Q: What does HSE06 give for interstitial N in α-quartz SiO2 in P3221 (charge -2, spin 1/2, about C1 symmetry, nucleus: O with 2 Si at 1.60 Å, 2.87 Å from the atom with the most spin) (remark: this charge is never the stable one)?
A: The oxygen-17 hyperfine interaction tensor eigenvalue closest to zero is -2.23 MHz, the ¹⁷O HFC principal value Aii (second largest in magnitude) is -2.27 MHz, the principal component of A(¹⁷O) with the largest absolute value is -6.11 MHz and the core-polarization contribution to the ¹⁷O isotropic hyperfine coupling constant is 0.73 MHz.

Task: estimate the HSE06 result for the V_Ga–Si_Ga center in beta-gallium(III) oxide (charge -1, spin 1/2, on the Ga site with 4 O at a mean 1.84 Å and the Ga site with 4 O at a mean 1.84 Å, about Cs symmetry, nucleus: O with 4 Ga at 1.87 to 2.12 Å, 2.56 Å from the atom with the most spin, mean of 2 alike) (remark: this charge is never the stable one).
Answer: oxygen-17 hyperfine interaction tensor eigenvalue closest to zero 0.24 MHz, ¹⁷O HFC principal value Aii (second largest in magnitude) 0.47 MHz, principal component of A(¹⁷O) with the largest absolute value -22.0 MHz and core-polarization contribution to the ¹⁷O isotropic hyperfine coupling constant 5.91 MHz

Task: estimate the HSE06 result for Zn on Al's site in alpha-Al2O3 in R-3c (charge +1, spin 1, about C3 symmetry, nucleus: O with 3 Al at 1.90 to 1.99 Å and 1 Zn at 2.08 Å, with the most spin, mean of 3 alike).
Answer: oxygen-17 hyperfine interaction tensor eigenvalue closest to zero 13.1 MHz, ¹⁷O HFC principal value Aii (second largest in magnitude) 13.9 MHz, principal component of A(¹⁷O) with the largest absolute value -74.4 MHz and core-polarization contribution to the ¹⁷O isotropic hyperfine coupling constant 24.9 MHz

Task: estimate the HSE06 result for the V_O–V_O center in hexagonal lanthana in P-3m1 (charge -3, spin 3/2, on the O site with 4 La at a mean 2.39 Å and the O site with 4 La at a mean 2.39 Å, about C2h symmetry, nucleus: O with 4 La at 2.33 to 2.44 Å, 4.6 Å from the atom with the most spin, mean of 4 alike) (remark: the ground state is unsure).
Answer: oxygen-17 hyperfine interaction tensor eigenvalue closest to zero 0.07 MHz, ¹⁷O HFC principal value Aii (second largest in magnitude) 0.37 MHz, principal component of A(¹⁷O) with the largest absolute value -1.69 MHz and core-polarization contribution to the ¹⁷O isotropic hyperfine coupling constant 0.33 MHz

Q: What does HSE06 give for H_i in ordered Hf0.5Zr0.5O2 in Pc (polar orthorhombic phase, Hf and Zr in alternate (001) planes, charge 0, spin 1/2, about C1 symmetry, nucleus: O with 2 Zr at 2.12 to 2.29 Å and 2 Hf at 2.13 to 2.20 Å, 2.29 Å from the atom with the most spin) (remark: this charge is never the stable one)?
A: The oxygen-17 hyperfine interaction tensor eigenvalue closest to zero is -1.38 MHz, the ¹⁷O HFC principal value Aii (second largest in magnitude) is -1.97 MHz, the principal component of A(¹⁷O) with the largest absolute value is -10.9 MHz and the core-polarization contribution to the ¹⁷O isotropic hyperfine coupling constant is 1.41 MHz.

Q: What does HSE06 give for the V_O–Al_Ti center in anatase titania in I4_1/amd (charge +2, spin 1/2, about C1 symmetry, nucleus: O with 3 Ti at 1.90 to 2.03 Å, 2.7 Å from the atom with the most spin) (remark: the defect's images may have set the spin's place)?
A: The oxygen-17 hyperfine interaction tensor eigenvalue closest to zero is -1.99 MHz, the ¹⁷O HFC principal value Aii (second largest in magnitude) is -2.11 MHz, the principal component of A(¹⁷O) with the largest absolute value is -24.4 MHz and the core-polarization contribution to the ¹⁷O isotropic hyperfine coupling constant is 6.28 MHz.

Q: What does HSE06 give for interstitial C in monoclinic HfO2 in P21/c (charge -1, spin 1/2, about C1 symmetry, nucleus: O with 1 C at 1.43 Å and 3 Hf at 2.10 to 2.28 Å, 1.43 Å from the atom with the most spin) (remark: this charge is never the stable one)?
A: The oxygen-17 hyperfine interaction tensor eigenvalue closest to zero is 7.79 MHz, the ¹⁷O HFC principal value Aii (second largest in magnitude) is 9.04 MHz, the principal component of A(¹⁷O) with the largest absolute value is -64.8 MHz and the core-polarization contribution to the ¹⁷O isotropic hyperfine coupling constant is 20.0 MHz.

Q: What does HSE06 give for Co_Zn in zinc(II) oxide (charge +1, spin 2, about Cs symmetry, nucleus: O with 4 Zn at 1.95 to 1.98 Å, 4.96 Å from the atom with the most spin, mean of 3 alike)?
A: The oxygen-17 hyperfine interaction tensor eigenvalue closest to zero is -0.11 MHz, the ¹⁷O HFC principal value Aii (second largest in magnitude) is -0.12 MHz, the principal component of A(¹⁷O) with the largest absolute value is -0.86 MHz and the core-polarization contribution to the ¹⁷O isotropic hyperfine coupling constant is 0.14 MHz.

Q: What does HSE06 give for interstitial C in monoclinic ZrO2 in P21/c (charge +3, spin 1/2, about C1 symmetry, nucleus: O with 1 C at 1.39 Å and 3 Zr at 2.26 to 2.32 Å, 1.39 Å from the atom with the most spin) (remark: this charge is never the stable one)?
A: The oxygen-17 hyperfine interaction tensor eigenvalue closest to zero is -9.55 MHz, the ¹⁷O HFC principal value Aii (second largest in magnitude) is -10.7 MHz, the principal component of A(¹⁷O) with the largest absolute value is -51.0 MHz and the core-polarization contribution to the ¹⁷O isotropic hyperfine coupling constant is 9.37 MHz.

Task: estimate the HSE06 result for Cu_Ti in tetragonal STO (charge -1, spin 1, about C1 symmetry, nucleus: O with 1 Ti at 1.88 Å, 1 Cu at 1.99 Å and 3 Sr at 2.65 to 2.73 Å, 1.99 Å from the atom with the most spin, mean of 3 alike) (remark: some of the distortion may be the host's own).
Answer: oxygen-17 hyperfine interaction tensor eigenvalue closest to zero -19.5 MHz, ¹⁷O HFC principal value Aii (second largest in magnitude) -19.5 MHz, principal component of A(¹⁷O) with the largest absolute value -50.3 MHz and core-polarization contribution to the ¹⁷O isotropic hyperfine coupling constant 8.23 MHz

Task: estimate the HSE06 result for the V_Ga–Sn_Ga center in IGZO in P2/m (Ga and Zn ordered in rows, charge -1, spin 1/2, about C1 symmetry, nucleus: O with 3 In at 2.09 to 2.11 Å, 3.17 Å from the atom with the most spin) (remark: this charge is never the stable one).
Answer: oxygen-17 hyperfine interaction tensor eigenvalue closest to zero -0.77 MHz, ¹⁷O HFC principal value Aii (second largest in magnitude) -0.96 MHz, principal component of A(¹⁷O) with the largest absolute value -14.4 MHz and core-polarization contribution to the ¹⁷O isotropic hyperfine coupling constant 3.67 MHz

Task: estimate the HSE06 result for the H_i–V_Ge center in rutile germania in P4_2/mnm (charge -2, spin 1/2, about Cs symmetry, nucleus: O with 3 Ge at 1.87 to 1.91 Å, 2.66 Å from the atom with the most spin, mean of 2 alike).
Answer: oxygen-17 hyperfine interaction tensor eigenvalue closest to zero -0.14 MHz, ¹⁷O HFC principal value Aii (second largest in magnitude) -0.41 MHz, principal component of A(¹⁷O) with the largest absolute value -11.6 MHz and core-polarization contribution to the ¹⁷O isotropic hyperfine coupling constant 2.72 MHz

Q: What does HSE06 give for V_Si in hafnon (hafnium orthosilicate) (charge -1, spin 1/2, about C1 symmetry, nucleus: O with 1 Si at 1.63 Å and 2 Hf at 2.14 to 2.22 Å, 2.65 Å from the atom with the most spin)?
A: The oxygen-17 hyperfine interaction tensor eigenvalue closest to zero is -3.61 MHz, the ¹⁷O HFC principal value Aii (second largest in magnitude) is -3.75 MHz, the principal component of A(¹⁷O) with the largest absolute value is -13.5 MHz and the core-polarization contribution to the ¹⁷O isotropic hyperfine coupling constant is 2.35 MHz.

Task: estimate the HSE06 result for Ti_Sn in rutile stannic oxide in P4_2/mnm (charge +1, spin 1/2, about C2v symmetry, nucleus: O with 2 Sn at 2.20 Å and 1 Ti at 2.21 Å, with the most spin).
Answer: oxygen-17 hyperfine interaction tensor eigenvalue closest to zero 77.5 MHz, ¹⁷O HFC principal value Aii (second largest in magnitude) 78.6 MHz, principal component of A(¹⁷O) with the largest absolute value -312 MHz and core-polarization contribution to the ¹⁷O isotropic hyperfine coupling constant 113 MHz

Q: What does HSE06 give for Ga_In in bixbyite indium(III) oxide in Ia-3 (charge +1, spin 1/2, on the In site with 6 O at a mean 2.18 Å, about C1 symmetry, nucleus: O with 1 Ga at 2.13 Å and 2 In at 2.23 to 2.34 Å, with the most spin)?
A: The oxygen-17 hyperfine interaction tensor eigenvalue closest to zero is 69.4 MHz, the ¹⁷O HFC principal value Aii (second largest in magnitude) is 70.2 MHz, the principal component of A(¹⁷O) with the largest absolute value is -269 MHz and the core-polarization contribution to the ¹⁷O isotropic hyperfine coupling constant is 98.3 MHz.